{"formula": "tetragonal VGeO₄", "sg": "I-4, tetragonal", "case": "-2% uniaxial strain along [001]", "xc": "HSE06 hybrid DFT", "frequency of the lowest Γ-point optical mode (negative values denote imaginary frequencies) [cm^-1]": 130.4}
{"formula": "tetragonal BaSrCu₂", "sg": "P4/mmm, tetragonal", "xc": "PET-MAD-S 1.6 (machine-learned potential)", "enthalpy of formation [eV per atom]": 0.10}
{"formula": "orthorhombic Sr₃PdAs₄", "sg": "Immm, orthorhombic", "case": "+1.2% biaxial strain in the (001) plane", "xc": "HSE12s", "strain energy [meV/atom]": 2.367, "mean biaxial stress (tension positive) [GPa]": 1.146}
{"formula": "corundum-type indium sulfide", "xc": "DFT (PBEsol)", "remark": "doubtful", "average high-frequency dielectric constant": 9.479, "directionally averaged long-wavelength refractive index": 3.079, "measured": "In2S3 (β, I41/amd): electronic permittivity = 6.5 (300 K, n-type); In2S3 (γ, P-3m1): refractive index = 2.84 (300 K, Sb-doped)"}